Simulation summary

When the reaction [C2H3O2]* + Ru(acac)2(CO)2 → [C2H3O2]Ru(acac)2(CO)* + CO (Ru(acac)2(CO)2 = bis(acetylacetonato)dicarbonylruthenium) at a full inhibitor layer of acetic acid (bound by AcOH + OH* → C2H3O2* + H2O; 3.4 per nm²) on a-SiO$_{2}$ (4.1 OH/nm²) (simulation cell cross-section 1.45 nm²) is calculated with r²SCAN+rVV10 (remark: an unconfirmed saddle; one patch of a glass that a learned potential made; the slab has a lower form), the reacting Ru–O bond distance at the saddle point is 2.67 Å and the reacting Ru–C bond distance at the saddle point is 2.77 Å.